Simulation summary

Task: estimate the LDA result for a Si₃C₂Ge(100) slab in Pmn2₁ (thickness t = 7.8 Å).
Answer: valence band maximum below the vacuum level 5.0 eV

Q: What does MACE-MPA-0 (machine-learned potential) give for a neutral Ga vacancy in Sc₂InGaN₄ in R3m (supercell size: 32 atoms, reference: pure elements)?
A: The defect formation energy is 3.2 eV.

Q: What does AM05 give for S substituting for C in Ge2SiC in R3m (25% S)?
A: The N(E) within ~0.4 eV of EF is 0.190 states/eV per atom.

Q: What does SevenNet-l3i5 (machine-learned potential) give for a neutral Ge vacancy (site 1 of 3) in Y₂CuNi₃Ge₄ in P-4m2 (supercell size: 30 atoms, reference: pure elements)?
A: The defect formation energy is 1.4 eV.

Task: estimate the EAM (force field) result for PdPt3Ni6 in Pm.
Answer: volume 12 Å³ per atom

Q: What does PBEsol give for Hg3Zn2Te5 in C2?
A: The theoretical HOMO-LUMO energy gap ΔEHL is 0.028 eV.

Q: What does LDA give for N-site O in Hf₄MoC₃N₂ in R-3m (1 out of 6)?
A: The N(E) within ~0.4 eV of EF is 0.272 states/eV per atom.

Q: What does HSE06 give for a Zr₄NbPd₃(110) slab in P4/mmm (thickness t = 4.8 Å)?
A: The N(E) within ~0.2 eV of EF is 0.827 states/eV per atom.

Task: estimate the PBEsol result for Pt3AuPd2Cu6 in I4mm.
Answer: N(E) within ~0.4 eV of EF 0.813 states/eV per atom and alloy formation enthalpy from the P4/mmm parent compounds Pt₂PdCu₃ and Au₂PdCu₃ -5.054 meV/atom

Task: estimate the r2SCAN result for CaCu₂Zn₉ in P6/mmm.
Answer: lattice parameter a 8.256 angstrom and c-axis lattice parameter 3.129 angstrom

Task: estimate the r2SCAN+rVV10 result for monoclinic tungsten diphosphide.
Answer: N(E) within ~0.4 eV of EF 0.293 states/eV per atom

Q: What does vdW-DF2 give for a Ti₃Zn₂Ga(100) slab in Cmmm (thickness t = 7.9 Å)?
A: The workfunction is 4.3 eV.

Task: estimate the PBEsol result for a CsFe₂Se₃(110) slab in Cmcm (thickness t = 7.4 Å).
Answer: workfunction 3.2 eV

Task: estimate the r2SCAN result for Mg2OsRuO8 in P2 (remark: doubtful).
Answer: N(E) within ~0.4 eV of EF 0.330 states/eV per atom, spin polarization near EF -16.84 %, largest single-site spin moment (m_max) 1.698 Bohr magnetons and alloy formation enthalpy from the P2/c parent compounds MgRuO₄ and MgOsO₄ -52.22 meV/atom

Task: estimate the r2SCAN result for TiMoC in R3m.
Answer: volume 13 Å³ per atom

Q: What does GAM give for a (100) film of InSnBi (about 9 Å thick, with Hg for the outermost In)?
A: The workfunction is 3.8 eV.